Fe1 Ni1 (space group #166), neutral Fe vacancy, 32-atom cell, Ni-rich by PET-OMat-S (machine-learned potential) → formation energy 1.5 eV